First-principles data

[DFT-r2SCAN] CHf3N2 (P2_1/m), +2% equibiaxial strain in (001): N(E) within ~0.4 eV of EF = 0.246 states/eV per atom, mean in-plane stress σ∥ (positive = tensile) = 10.64 GPa
[DFT-PBE] CCaN2 (R-3m): unit-cell parameter a = 3.722 Å, unit-cell parameter c = 14.87 Å, ρ = 2.237 g/cm³, average nearest-neighbor distance = 1.548 Å, smallest first-neighbour distance of calcium = 2.482 Å, longest Ca bond length in the first coordination shell = 2.482 Å; vs lab value: a = 3.67, c = 14.85 Å (CsCl2I type), density 2.29 g/cm³ (hexagonal, 298 K)
[DFT-PBE] CoNiRuSi6 (I4mm): unit-cell parameter a = 3.826 Å, unit-cell parameter c = 16.89 Å, ρ = 5.201 g/cm³, average nearest-neighbor distance = 2.344 Å
[DFT-PBE] Cd4S3Se (R3m): electron band mass = 0.09 m₀
[HSE06@PBE] MgHgF4 (Cmmm): theoretical min. direct gap = 4.382 eV
[PBEsol+D3] Cl6InKLiRb (F-43m): theoretical Eg = 2.73 eV
[DFT (LDA)] Al2As3Ga (I-4m2), +3% equibiaxial strain in (110): atomic volume = 23.0 Å^3/atom
[DFT (LDA)] Si3Ge2Sn (Imm2), -0.8% uniaxial strain along [100]: strain energy = 0.641 meV atom⁻¹, σ_uniaxial (tensile > 0) = -1.142 GPa
[HSE06@PBE] InGa3Al2P6 (Cm), +1.6% biaxial strain in the (100) plane: theoretical Eg = 1.96 eV
[SevenNet-l3i5 (machine-learned potential)] HfNbO8Ti2 (Cm): atomic volume = 13.5 Å^3/atom
[SCAN] C3Hf2Ta (Immm): N(E) within ~0.2 eV of EF = 0.212 states/eV per atom
[PET-OMat-S (machine-learned potential)] MnPdSe2Te2 (P2/m): bulk modulus B0 = 34 GPa
[DFT-PBE] Ag2AlBa (R-3m): atomic volume = 27.4 Å^3/atom
[DFT-r2SCAN] ordered Ge0.5Si2.5N4 (Pm), -1% equibiaxial strain in (001): theoretical min. direct gap = 4.878 eV
[LAK] I2P2Sb2Sn (R3m): N(E) within ~0.2 eV of EF = 0.565 states/eV per atom
[DFT-PBE] ordered Sn0.25Ge1.75Pb (Cm): formation energy from the elements = 0.23 eV per atom